| Formula | Symmetry | System | Theory | Remark | Result |
|---|---|---|---|---|---|
| Hf1 N3 Nb1 Zr1 | P3m1 | (11-20)-oriented surface, 9.6 Å thick film | PBE | - | WF 3.21 eV |
| GeSiC2 | P-4m2 | In substituting for Ge, 1 in 8 | PBE | - | substitution energy E_sub 2.66 eV |
| Ge5 Si1 W3 | Fmm2 | - | PBE | - | average volume per atom 15.1 Å³/atom |
| α-germanium telluride | R3m | (11-20)-oriented surface, 12.7 Å thick film | PBE | - | mean nearest-neighbour distance 2.807 angstrom; slab thickness between the outermost nuclei 10.80 angstrom; shortest nearest-neighbor distance 2.786 angstrom |
| GeSiO4 | P21212 | (010) surface, 4.7 Å film | PBE | - | electron affinity (EA) 3.98 eV |
| Ga1 Nb4 Se8 | F-43m | (001)-oriented surface, 5.2 Å thick film | PET-OMat-S (machine-learned potential) | - | E_surf 0.26 J m⁻² |
| Bi2O2Te | I4/mmm | - | PBE | - | average volume per atom 20.8 Å³/atom |
| Ga2 S1 Se1 | - | neutral missing sulfur atom in a sheet, periodic cell with 32 atoms | HSE06 | doubtful | electron affinity (EA) 4.38 eV |